OFR2 predicts that Pd4Se in P-421c, no. 114 (uniaxially strained by +2.4% along [001]) has a density of states within about 0.2 eV of the Fermi energy of 0.473 states/eV per atom, a total energy per atom referenced to zero strain of 1.659 meV/atom and a longitudinal stress in uniaxial tension (+) or compression (−) of 1.525 GPa.

PBEsol+SOC predicts that MgHfPtZn in F-43m, no. 216 (under an applied pressure of 10 GPa) has a density of states within about 0.2 eV of the Fermi energy of 0.406 states/eV per atom and a mean Fermi speed of 3.831 10⁵ m/s.

r2SCAN+SOC gives HfW3 in P4/mmm, no. 123 (with the lattice vectors of HfNb3) a density of states within about 0.2 eV of the Fermi energy of 1.001 states/eV per atom and a mean Fermi speed of 4.436 10⁵ m/s.

LDA predicts that SbSO in I4/mmm, no. 139 (uniaxially strained by +2% along [110]) has a density of states within about 0.2 eV of the Fermi energy of 0.125 states/eV per atom.

r2SCAN predicts that ZrZnIn in P63/mmc, no. 194 has a density of states within about 0.2 eV of the Fermi energy of 0.816 states/eV per atom, an orientationally averaged unscreened plasma frequency of 3.620 eV, an intraband plasma frequency ωp (E ∥ c) of 4.162 eV, a direction-averaged ρλ of 14.52 10⁻¹⁶ Ω m², a ρλ perpendicular to the c-axis of 16.86 10⁻¹⁶ Ω m² and a ρλ along the c-axis of 11.37 10⁻¹⁶ Ω m².

HSE06 gives Co2AlSi in Fm-3m, no. 225 (biaxially strained by -0.8% in the (110) plane) a density of states within about 0.2 eV of the Fermi energy of 0.192 states/eV per atom, a spin polarization around the Fermi energy of 29.55 %, a highest spin magnetic moment among all atomic sites of 0.904 Bohr magnetons, a total energy per atom referenced to zero strain of 1.804 meV/atom and a mean in-plane stress (negative in compression) of -3.647 GPa.

HISS gives Be5Hf in P6/mmm a density of states within about 0.2 eV of the Fermi energy of 0.175 states/eV per atom.

WC predicts that Mo2W5 in R-3m, no. 166 has a density of states within about 0.2 eV of the Fermi energy of 0.500 states/eV per atom.